Calculated properties

r2SCAN+rVV10 gives a top Zr atom (originally bonded to 6 F; already out on the surface, 6.4 Å from its lattice site) carrying 1 H (the surface has 1 F fewer) on F-covered monoclinic ZrO2(-111), 18.0 F atoms/nm² (in a rebuilt form of the surface, 1.33 nm² cell) (remark: includes a rearrangement of the surface; the surface has many rebuilt forms, and lower ones may exist; the surface is metastable, as it has a lower form) a Bader charge of the Zr atom of 2.74 e, an outward displacement of the Zr atom of -2.73 Å, a length of the Zr atom's shortest bond to the surface of 2.02 Å and a number of the Zr atom's remaining bonds to the surface of 6.